Task: estimate the HSE06 hybrid DFT result for a neutral Mo vacancy defect in Hf<sub>2</sub>Mo<sub>3</sub>Si (P6<sub>3</sub>/mmc, #194) (36-atom host supercell, chemical potentials taken from the elemental phases) (remark: doubtful: it includes the strain energy of another functional's geometry).
Answer: defect formation enthalpy ΔH<sub>f</sub> 3.08 eV

Q: What does HSE06 hybrid DFT give for neutral He at an interstitial site in CaBi<sub>2</sub>O<sub>6</sub> (P-31m, #162) (cell size N<sub>atoms</sub> = 27)?
A: The calculated widest band gap in the vicinity of the Fermi level is 2.676 eV and the calculated electronic gap between occupied and empty levels is 2.676 eV.

Q: What does WC give for NaBaSrO<sub>6</sub>I (F-43m, #216)?
A: The Debye temperature from elastic constants is 426.4 K.

Task: estimate the r2SCAN meta-GGA result for RbBi2 (Fd-3m) (remark: doubtful: the k-mesh, or the interpolation on it, may be too coarse).
Answer: DOS near E<sub>F</sub> (about ±0.4 eV) 0.269 states/eV per atom

Q: What does HSE12s give for a neutral Mg vacancy in MgTi2Rh3 (P4/mmm) (24-atom cell)?
A: The DOS near E<sub>F</sub> (about ±0.4 eV) is 0.425 states/eV per atom.

Q: What does SevenNet-0 (machine-learned potential) give for Ge substituting for Si in TiRuSi (Pnma) (1 in 8)?
A: The ΔE<sub>sub</sub> is 0.60 eV.

Task: estimate the SG4 result for the (001) surface plane of CaSn<sub>2</sub>Bi<sub>2</sub> (Cmcm, #63) (film thickness 9.2 Å) (remark: doubtful: it includes the strain energy of another functional's geometry).
Answer: surface energy σ 0.57 J/m2

Q: What does WC give for the (110) surface plane of Mn<sub>2</sub>NiAl<sub>3</sub> (P4/mmm, #123) (film thickness 3.9 Å) (remark: doubtful)?
A: The DOS near E<sub>F</sub> (about ±0.2 eV) is 0.878 states/eV per atom and the near-E<sub>F</sub> spin polarization is -54.08 %.

Task: estimate the DFT (PBEsol) result for the (110) surface plane of Ti<sub>4</sub>RuAg (P4/mmm, #123) (film thickness 6.4 Å).
Answer: DOS near E<sub>F</sub> (about ±0.2 eV) 1.446 states/eV per atom

Task: estimate the DFT-LDA result for a sheet of TaPt2S3Se3 (Cm) (2 layers) (remark: doubtful).
Answer: E<sub>vac</sub> − E<sub>F</sub> 4.85 eV

Task: estimate the HSE06 hybrid DFT result for the (110) surface of Ga2PAs (Pca21) (9.6 Å film).
Answer: calculated min. direct gap 1.166 eV
In experiments on GaP0.5As0.5 (alloy, F-43m), the smallest direct gap is 2.04 eV (polycrystal, 1e+17 carriers per cm³, 300 K, electroreflectance).

Q: What does SevenNet-l3i5 (machine-learned potential) give for a neutral S vacancy defect (next to 2 La and 4 Y) in La<sub>3</sub>Y<sub>5</sub>S<sub>8</sub> (R-3m, #166) (32-atom host supercell, chemical potentials taken from the elemental phases)?
A: The defect formation enthalpy ΔH<sub>f</sub> is 4.33 eV.